Calculated properties

DFT-PBE predicts that the (110) surface of roquesite (copper indium disulfide) (7.9 Å slab) has a surface formation energy of 0.4 J/m2.
vdW-DF-C09 predicts that a neutral Ti vacancy (site 2 of 2) in HfTi3Si8 (Amm2) (36-atom cell, from the pure elements) (remark: doubtful: it includes the strain energy of another functional's geometry) has an E_form of 3.0 eV.
DFT-PBE predicts that Vac_Si[0] (site 2 of 6) in monoclinic Pt₃Ni₅Si₈ (Cm, no. 8) (vs. pure elements, 32 atoms/cell) has an E_form of 1.6 eV.
DFT-PBEsol gives the tetragonal SnGeO₄(100) surface (I4̄m2, no. 119) (7.8 Å slab) a surface formation energy of 0.8 J/m2.